DFT results

With DFT (r2SCAN), we obtain for YSc2Pd3 (P4/mmm) a resistivity from phonons at 300 K (in the basal plane) of 12.31 μΩ cm, a resistivity from phonons at 300 K (along c) of 15.60 μΩ cm, an electron-phonon coupling constant λ of 0.360 and an electrons' mean free path at 300 K of 7.102 nm.
Calculations on BiSbTe3 (P21/m) with DFT (r2SCAN) yield a volume of 37 Å³ per atom.
Calculations on Mg5SSe4 (Immm) (+2.4% uniaxial strain along [010]) with DFT (PBEsol) yield a computed band gap of 1.7 eV.
Calculations on PbGeTe4 (I422) (-0.5% biaxial strain in the (001) plane) with LDA+SOC yield a computed band gap of 0.0 eV.